Simulation summary

Compound & Space group & Case & Functional & Result \\
\hline
AgCdAlTe3 & Cc & (010) facet & r2SCAN+rVV10 & semilocal IP 5.21 eV; electron affinity at the semilocal level 3.79 eV \\
LaPdSi3 & I4mm & (001) facet & RPBE & RPBE ΔE_ads(*H) -0.30 eV \\
Zn16NbSi15O48 & P1 & - & r²SCAN & bulk modulus B 78 GPa \\
La8Sc7RhO24 & P-1 & - & HSE06 & formation energy per atom -3.51 eV/atom \\